{"compound": "AgCuZnAlSe4", "space_group": "I-4, #82", "method": "r2SCAN+rVV10", "density [g/cm³]": 5.31, "energy above competing phases [meV/atom]": 47, "cohesive energy [eV/atom]": 3.51, "states at Fermi level [per eV per atom]": 0.65}
{"compound": "SrGe3Si4", "space_group": "R-3m", "method": "DFT (r2SCAN)", "density [g/cm³]": 3.89, "energy above competing phases [meV/atom]": 37, "cohesive energy [eV/atom]": 4.19, "states at Fermi level [per eV per atom]": 0.02}
{"compound": "rhodium iridium telluride Rh2IrTe3", "space_group": "P6_3/mmc, #194", "method": "r2SCAN+rVV10", "density [g/cm³]": 10.86, "energy above competing phases [meV/atom]": 156, "cohesive energy [eV/atom]": 4.63, "states at Fermi level [per eV per atom]": 0.58}
{"compound": "Mo4P3Te2", "space_group": "R3m, #160", "method": "r2SCAN+D4", "density [g/cm³]": 7.58, "energy above competing phases [meV/atom]": 48, "states at Fermi level [per eV per atom]": 0.28}
{"compound": "yttrium copper scandium sulfide YCu3Sc2S6", "space_group": "R3, #146", "method": "DFT (r2SCAN)", "density [g/cm³]": 4.14, "energy above competing phases [meV/atom]": 6, "cohesive energy [eV/atom]": 4.99}
{"compound": "InAl2Sb3", "space_group": "Imm2", "method": "r2SCAN+rVV10", "density [g/cm³]": 4.79, "energy above competing phases [meV/atom]": 2, "cohesive energy [eV/atom]": 3.31}
{"compound": "tungsten boride WB4", "space_group": "P6_3/mmc, #194", "method": "DFT (r2SCAN)", "density [g/cm³]": 9.13, "energy above competing phases [meV/atom]": 8, "cohesive energy [eV/atom]": 6.79, "states at Fermi level [per eV per atom]": 0.09}
{"compound": "lithium scandium platinum silicide LiScPtSi", "space_group": "F-43m, #216", "method": "DFT (r2SCAN)", "density [g/cm³]": 7.75, "energy above competing phases [meV/atom]": -19, "cohesive energy [eV/atom]": 4.97}
{"compound": "LiSr2ScB4O10", "space_group": "P21/c", "method": "DFT (r2SCAN)", "density [g/cm³]": 3.57, "energy above competing phases [meV/atom]": -3, "cohesive energy [eV/atom]": 6.47}
{"compound": "NaCuB3Se", "space_group": "I4/mmm", "method": "DFT (r2SCAN)", "density [g/cm³]": 4.11, "energy above competing phases [meV/atom]": 100, "cohesive energy [eV/atom]": 4.63}
{"compound": "Ra2Pt2Ag", "space_group": "Immm", "method": "DFT (r2SCAN)", "density [g/cm³]": 11.32, "cohesive energy [eV/atom]": 3.98, "states at Fermi level [per eV per atom]": 0.305}
{"compound": "nickel beryllium silicide Ni2Be2Si", "space_group": "P3m1, #156", "method": "DFT (r2SCAN)", "density [g/cm³]": 5.17, "energy above competing phases [meV/atom]": 66, "cohesive energy [eV/atom]": 4.69, "states at Fermi level [per eV per atom]": 0.33}